Calculated properties

second transition state in the aqueous cleavage of the Zn-O bond of Zn(OH)(H2O)2-OZn(OH)(H2O)2 (a cluster model of an oxide of In, Ga, Zn or Sn, such as IGZO or ITO) by HF2⁻, 3 further explicit waters, etchant at 1 mol/L, a path on which the metal first binds the new group; at this point: Zn-F forms by B3LYP-D4/C-PCM => internuclear distance of the scissile Zn–O bond to the leaving group 1.959 Å, imaginary-mode frequency νi (magnitude) 105 cm-1, Zn-F distance (forming bond) 2.431 Å, attack angle relative to the bond to the leaving group 87 degrees